Calculated properties

| Formula | Space group | System | Method | Remark | Result |
|---|---|---|---|---|---|
| NbZr2CN2 | No. 164 | - | DFT-PBEsol | - | average volume per atom 11.6 Å³/atom |
| AgAuRhY | No. 47 | neutral Rh-site vacancy (V_Rh), 32-atom supercell, referenced to the pure elements | hybrid DFT (HSE06) | doubtful: it includes the strain energy of another functional's geometry | ΔE_f 1.97 eV |
| InZr2(001) surface | No. 12 | 20.7 Å thick layer | r²SCAN+rVV10 | - | average DOS within approximately ±0.2 eV of the Fermi level 0.835 states/eV per atom |
| LaSbO4(001) surface | No. 15 | 8.2 Å thick layer | hybrid DFT (HSE06) | - | E_vac − E_CBM 2.96 eV |
| CaSr2I6 | - | Te at the I position (Te_I) (next to 2 Ca and 1 Sr) in a sheet, 1-in-18 replacement | DFT-PBEsol | - | VBM depth below vacuum 5.95 eV |
| Ag4Pd2Ba | No. 139 | - | TM | - | average DOS within approximately ±0.4 eV of the Fermi level 0.353 states/eV per atom |
| Tl2CaO4 | No. 63 | neutral Tl-site vacancy (V_Tl), 42-atom supercell, referenced to the pure elements | DFT (r2SCAN) | doubtful | ΔE_f 5.74 eV |
| LaSb5O12 | No. 166 | - | DD-RSH-CAM | - | calculated largest eigenvalue gap in the neighborhood of the Fermi level 5.622 eV; calculated energy gap between occupied and unoccupied states 5.622 eV |